Task: estimate the PET-OMat-S (machine-learned potential) result for SnZnAgCuS4 (P21, monoclinic).
Answer: enthalpy of mixing ΔH_mix from the Pmc21 end members Cu2ZnSnS4 and Ag2ZnSnS4 2.175 meV per atom